DFT results

## P2Se3 (space group P2_1/c, #14)
hybrid DFT (HSE06) results
theoretical band gap: 2.5 eV

## Ta2Cd4O9 (space group P-3c1, #165)
DFT (r2SCAN) results
mean surface energy of the equilibrium shape: 0.93 J/m²
share of the equilibrium shape on its main form of face: 37 %
flatness of the equilibrium shape: 1.265
elongation of the equilibrium shape: 1
sphericity of the equilibrium shape: 0.89
formation energy of a 5 nm particle: -2.061 eV per atom

## Al7VSi8O28 (space group P1), (10-1) surface
DFT (r2SCAN) results
remark: may be polar
surface energy: 1.1 J/m²

## AgCuIn2Te4 (space group I-4)
HSE06+D3 results
theoretical band gap: 1.1 eV

## Sr8Al11SbO24Se2 (space group P-4)
hybrid DFT (HSE06) results
theoretical band gap: 2.9 eV

## VZr16Pb15O48 (space group P1, #1), (010) facet
DFT (r2SCAN) results
remark: perhaps lowered by a distortion
surface energy: 1.0 J/m²

## Sc5GeTe4 (space group R-3m)
r2SCAN+rVV10 results
density: 5.48 g/cm³
energy above competing phases: 0 meV/atom
cohesive energy: 4.83 eV/atom
states at Fermi level: 0.48 per eV per atom

## SnHgRb2Te4 (space group I-42m, #121), (100) facet
r2SCAN+rVV10 results
surface energy: 0.3 J/m²